Simulation summary

Q: What does RPBE give for the bcc Mo Σ17(530)/[001] symmetric tilt GB with Cl solute atoms (solute coverage of 1.15 nm⁻²) (remark: the same calculation in r2SCAN missed its lab check)?
A: The segregation energy at the most favorable segregation site, referenced to the lowest-energy bulk Mo site (negative means segregation is favorable) is -1.77 eV.